First-principles data

Within RPBE, lattice diffusion of Bi in fcc Rh (remark: the same calculation in r2SCAN missed its lab check) is found to have a migration barrier of the pair of substitutional Bi and a vacancy on Rh sites of 1.82 eV.